{"compound": "Hf2SnGeO8", "space_group": "I-4m2", "method": "GGA-PBEsol", "electron effective mass [m_e]": 0.41}
{"compound": "CoPd2Zn", "space_group": "P4mm", "system": "-0.75% biaxial strain parallel to (001)", "method": "HSE", "theoretical band gap Eg [eV]": 0.00}
{"compound": "CaGaSn4", "space_group": "Immm", "method": "r²SCAN", "atomic volume [Å³ per atom]": 26.7}
{"compound": "chalcopyrite CuAlTe2", "system": "-3% biaxial strain parallel to (001)", "method": "HSE", "atomic volume [Å³ per atom]": 26.8}